First-principles data

the dissociation of adsorbed CH3CH2OH into adsorbed CH3CH2O and H on CO-precovered Mo(110) (10.7 CO per nm²) (in-plane cell area 1.12 nm²) was studied in RPBE//rev-vdW-DF2 (remark: any barrier to entering the layer is left out), where its transition-state energy relative to the gas-phase reactant equals 1.67 eV. Within r²SCAN+rVV10//rev-vdW-DF2, the reaction Ru(CH2CHCH2)2(cod)* → Ru(cyclo[CCH2CH2CHCHCH2CH2CH])(CH2CHCH2)2* + H* on Ru(0001) precovered with 7.5 O per nm² (1.59 nm² cell, cod: 1,5-cyclooctadiene) (remark: the same calculation in rev-vdW-DF2 missed its lab check on clean surfaces' barriers; the barrier may be too high, as the path starts above the reactants' lowest state; any barrier to entering the layer is left out) is found to have a transition-state energy relative to the gas-phase reactant of -0.44 eV. the dissociation step *Al(CH3)3 → *Al(CH3)2 + *CH3 on Cl/Rh(211) with 5.6 Cl atoms per nm² already on the surface (in-plane cell area 1.07 nm²) was studied in optB88-vdW//rev-vdW-DF2 (remark: the same calculation in rev-vdW-DF2 missed its lab check on clean surfaces' barriers; the saddle has no imaginary mode on a rigid slab; the layer rearranges into a higher form than its reference, and a lower one may exist), where its transition-state energy relative to the gas-phase reactant equals -1.58 eV. the Si2H6* → SiH3SiH2* + H* step on the (211) facet of Ir precovered with 1.6 hfac per nm² (1.82 nm² cell, hfac: hexafluoroacetylacetonate) was studied in r²SCAN+rVV10//rev-vdW-DF2 (remark: the same calculation in rev-vdW-DF2 missed its lab check on clean surfaces' barriers; any barrier to entering the layer is left out), where its transition-state energy relative to the gas-phase reactant equals -0.45 eV.